Simulation summary

the wurtzite SiC(10$\bar{1}$0) surface was studied in r2SCAN, where its ionisation energy equals 5.75 eV. Experimentally, SiC (phase not stated) has an ionisation energy of 6.5 eV (approximate value).

the KNaTlGaF$_{6}$(112) surface (P4$_{2}$/mmc) was studied in r2SCAN, where its ionisation energy equals 7.12 eV.